rhombohedral CaCN₂ (01-12) with a MAX-phase Ti₂AlN (0001) overlayer by r2SCAN+rVV10 with HSE06 band edges (remark: this method failed a lab check: a barrier's change between two metals on one substrate) => Schottky barrier height for electrons 1.68 eV, Schottky barrier height for holes 3.17 eV
Sb on an AlN (10-10) substrate by r2SCAN with HSE06 band edges (remark: this method failed its lab check) => Schottky barrier height for electrons 2.41 eV, Schottky barrier height for holes 3.20 eV
Au on ZnSe(001) by r2SCAN with HSE06 band edges (remark: this method failed a lab check: a barrier's change between two contacts on one III–V crystal; this method failed a lab check: a barrier's change between two nitrides or other such compounds on Si or Ge) => Schottky barrier height for electrons 1.17 eV, Schottky barrier height for holes 1.12 eV; vs experiment: Au on ZnSe: Schottky barrier for electrons = 1.36 eV (300 K, n-type), Schottky barrier for holes = 1.34 eV (interface Fermi level above valence-band maximum)
Ru₂P on a Ge (111) substrate by r2SCAN with HSE06 band edges (remark: this method failed its lab check) => Schottky barrier height for electrons 0.57 eV, Schottky barrier height for holes 0.09 eV
orthorhombic CoAsS (010) with a monoclinic CoGe (001) overlayer by r2SCAN+rVV10 with HSE06 band edges (remark: this method failed a lab check: a barrier's change between two metals on one substrate) => Schottky barrier height for electrons 0.82 eV, Schottky barrier height for holes 0.97 eV
Nb₄N₅ on a Ge (100) substrate by r2SCAN with HSE06 band edges (remark: this method failed its lab check) => Schottky barrier height for electrons 0.82 eV, Schottky barrier height for holes -0.17 eV
Pnma MoGe2(001) on Pnma BaCO3(001) by r2SCAN+rVV10 with HSE06 band edges (remark: this method failed a lab check: a barrier's change between two metals on one substrate) => Schottky barrier height for electrons 1.68 eV, Schottky barrier height for holes 4.59 eV
Cu (110)–1L WSe₂ interface by r2SCAN+rVV10 with HSE06 band edges (remark: this method failed a lab check: a barrier's change between two contacts, against spectra) => Schottky barrier height for electrons 0.644 eV, Schottky barrier height for holes 1.105 eV
rhombohedral Sr₃P₂O₈ (0001) with a cubic ZrMo₂ (111) overlayer by r2SCAN+rVV10 with HSE06 band edges (remark: this method failed a lab check: a barrier's change between two metals on one substrate) => Schottky barrier height for electrons 2.40 eV, Schottky barrier height for holes 5.13 eV
Pnnm CrB4(101) on Fd-3m Ge(100) by r2SCAN+rVV10 with HSE06 band edges (remark: this method failed a lab check: a barrier's change between two metals on one substrate) => Schottky barrier height for electrons 0.87 eV, Schottky barrier height for holes -0.20 eV
ScSi on a Si (111) substrate, with As segregation by r2SCAN with HSE06 band edges (remark: this method failed its lab check) => Schottky barrier height for electrons 0.38 eV, Schottky barrier height for holes 0.74 eV
rock-salt MgO (100) with a hexagonal AuSn (10-11) overlayer by r2SCAN+rVV10 with HSE06 band edges (remark: this method failed a lab check: a barrier's change between two metals on one substrate) => Schottky barrier height for electrons 4.05 eV, Schottky barrier height for holes 2.65 eV
α-SeO₂ (100) with a tetragonal Sn (110) overlayer by r2SCAN+rVV10 with HSE06 band edges (remark: this method failed a lab check: a barrier's change between two metals on one substrate) => Schottky barrier height for electrons 1.84 eV, Schottky barrier height for holes 3.18 eV
hexagonal WS₂ (0001) with a cubic ScAl₃ (111) overlayer by r2SCAN+rVV10 with HSE06 band edges (remark: this method failed a lab check: a barrier's change between two metals on one substrate) => Schottky barrier height for electrons 0.36 eV, Schottky barrier height for holes 1.15 eV
Ag on β-Ga2O3(001) by r2SCAN with HSE06 band edges (remark: this method failed its lab check) => Schottky barrier height for electrons 1.18 eV, Schottky barrier height for holes 3.01 eV
RhSi on an AlSb (001) substrate by r2SCAN with HSE06 band edges (remark: this method failed a lab check: a barrier's change between two contacts on one III–V crystal; this method failed a lab check: a barrier's change between two nitrides or other such compounds on Si or Ge) => Schottky barrier height for electrons 0.94 eV, Schottky barrier height for holes 0.63 eV
YGa6 on InGaAs2(001) by r2SCAN with HSE06 band edges (remark: this method failed its lab check) => Schottky barrier height for electrons -0.06 eV, Schottky barrier height for holes 0.58 eV
Mg₂La on an AlN (0001) substrate by r2SCAN with HSE06 band edges (remark: this method failed its lab check) => Schottky barrier height for electrons 2.57 eV, Schottky barrier height for holes 3.04 eV
Fm-3m Pt(111) on C2/m As2Te3(100) by r2SCAN+rVV10 with HSE06 band edges (remark: this method failed a lab check: a barrier's change between two metals on one substrate) => Schottky barrier height for electrons 0.29 eV, Schottky barrier height for holes 0.37 eV
Pt(001) on LaInO3(100) (orthorhombic perovskite structure) by r2SCAN+rVV10 with HSE06 band edges => Schottky barrier height for electrons 2.02 eV
Ti (0001)–1L PtSe₂ interface by r2SCAN+rVV10 with HSE06 band edges (remark: the sheet didn't stay whole; this method failed a lab check: a barrier's change between two contacts, against spectra) => Schottky barrier height for electrons 1.733 eV, Schottky barrier height for holes 0.008 eV
Fe (110) on top of Bi₂O₃ (−101) by r2SCAN+rVV10 with HSE06 band edges => Schottky barrier height for electrons 1.46 eV
V₃Ir on a ZnO (0001) substrate by r2SCAN with HSE06 band edges (remark: this method failed its lab check) => Schottky barrier height for electrons -0.33 eV, Schottky barrier height for holes 2.83 eV
a-Al₀.₈Lu₀.₂O₁.₅/GaN gate stack by r2SCAN with hybrid band edges (remark: a learned potential made the glass; this method failed a lab check: barrier for electrons) => electron tunneling barrier 2.42 eV